compound & system & method & remark & ¹³C hyperfine tensor eigenvalue with the smallest absolute value [MHz] & intermediate-magnitude principal value of the ¹³C hyperfine tensor [MHz] & ¹³C hyperfine principal value Azz (largest in magnitude) [MHz] & core polarisation term of the ¹³C isotropic HFCC [MHz] \\
\hline
diamond (C) & substitutional boron atom next to a substitutional magnesium atom (B_C–Mg_C), charge 0, spin 1/2, about Cs symmetry, nucleus: C with 3 C at 1.48 to 1.50 Å and 1 Mg at 1.87 Å, 2.92 Å from the atom with the most spin, mean of 2 alike & HSE06 & - & 9.27 & 9.50 & 42.2 & -12.2 \\
4H-SiC & titanium incorporated on the silicon sublattice next to oxygen at an interstitial site (Ti_Si–Oᵢ), 4H polytype, charge -1, spin 1/2, on the quasi-cubic site of Si, about Cs symmetry, nucleus: C with 4 Si at 1.86 to 1.90 Å, 4.68 Å from the atom with the most spin, mean of 2 alike & HSE06 & this charge is never the stable one; sensitive to the k-mesh & 21.6 & 21.8 & 24.4 & -0.28 \\